Computed values

* slab model of the antipolar orthorhombic Pbca HfO2 (211) surface (free-standing, 5 cation layers), Miller indices referred to a 10.0 × 5.2 × 5.0 Å cell, 3 HF adsorbed per 89 Å² surface cell on each side: r2SCAN+rVV10 (remark: not checked against measurements) cation Bader charge averaged over cation layer 1 on both sides (layer 1 = outermost) 2.67 e, cation Bader charge averaged over cation layer 2 on both sides (layer 1 = outermost) 2.66 e, cation Bader charge averaged over cation layer 3 on both sides (layer 1 = outermost) 2.66 e